Crystal, Case, Functional, Remark, Result
Si diffusion along the Σ19 (116)[1-10] symmetric tilt grain boundary in bcc Mo, -, DFT (r2SCAN), this method missed its lab check; may depend on the cell's width, "Q = E_f + E_m along [33-1] (E_f = 0 if no defect must form) 3.95 eV; activation energy difference relative to bulk diffusion, along the easiest direction -2.71 eV; segregation-corrected activation energy difference, Q_gb + E_seg − Q_bulk (easiest direction) -4.33 eV"
"aqueous conversion of [Bi(C2H3O2)2(H2O)5]⁺ (distorted dodecahedral, singlet, ligand bound by 3 carboxyl O) to [Bi(C2H3O2)2(H2O)3]⁺ (capped trigonal prismatic, singlet, ligand bound by 4 carboxyl O)", "balanced by liquid water; ligand, in any protonation state: acetate", ωB97M-V/SMD//B3LYP-D4 with no outer waters, not checked against measurements, ΔG°(25 °C) -17.8 kJ/mol
"a C dangling bond (backed by three C, a C on a Si site of the top layer) near the interface of SiO2 on the polar faces of 4H-SiC (model 4)", "0.9 Å into the 4H-SiC from interface 1, the Si face, (0001), of 4H-SiC against SiO2, total charge 0, reaction: C-Cl + H2O → C-OH + HCl", DFT (r2SCAN), one path at one site in one model; an end point may not be fully relaxed; not checked against measurements, "activation energy for the reverse reaction, E_a,r 2.09 eV"
the reaction SiH2I2* → SiHI2* + H* on Si-terminated IrSi(011) (axes b < a < c) precovered with 8.9 Cl per nm², 1.57 nm² cell, harmonic transition-state theory on rev-vdW-DF2, "this method missed its lab check on clean surfaces' barriers; it may split as it lands; only an estimate, as no saddle converged", log10 of the forward rate constant in s⁻¹ at 200 °C 2.7; log10 of the forward rate constant in s⁻¹ at 300 °C 4.2; log10 of the forward rate constant in s⁻¹ at 400 °C 5.3
"α-Al2O3 (0001) (hydroxylated, bridging OH: 15.3 nm⁻²)", "C atom (in C8H8O2Ru; bonded to H, 2 C and Ru; C-C 1.43 to 1.52 Å, C-Ru 2.25 Å; one of 2 alike) of the adsorbed product of the step Ru(chd)(CO)3 → Ru(chd)(CO)2* + CO (chd = 1,3-cyclohexadiene), θ = 0.73 nm⁻²", HSE06 ΔSCF on r2SCAN+rVV10 geometries, not checked against measurements; the product may have lower forms, "core-level C 1s binding-energy shift (relative to C bonded to H, 2 C and Ru in gaseous Ru(chd)(CO)3, C-C 1.43 to 1.51 Å, C-Ru 2.22 Å) -1.62 eV"
non-crystalline HfO2 layer over a non-crystalline In2O3 underlayer, O atom (bonded to 2 Hf at 2.02 to 2.06 Å and 1 In at 2.04 Å; 3.1 Å from the defect's centre; 1.2 Å into the amorphous HfO2 from the interface) at interstitial H (charge +1; 1.0 Å into the amorphous In2O3 from the interface) in a stack, hybrid DFT (HSE06), one small model of the interface, "q_O (IAO, ground state) -0.75 e"
CH2CC* dissociation to CHCC* + H* on the Ti5Si3(0001) surface exposing both Si and Ti, -, r2SCAN+rVV10//rev-vdW-DF2, "the same calculation in rev-vdW-DF2 missed its lab check; run without spin, with rev-vdW-DF2's change with spin added; the program warned about an electronic state", forward activation barrier from the adsorbed reactant 0.99 eV
ZB indium phosphide, "phosphorus-vacancy pair (PIn–VIn), charge 0, spin 1/2, about Cs symmetry, nucleus: P with 3 In at 2.55 to 2.56 Å, with the most spin", r2SCAN on HSE06 geometries, "a lower, rearranged state exists", N↑ − N↓ in the atom's Voronoi cell 0.714 electrons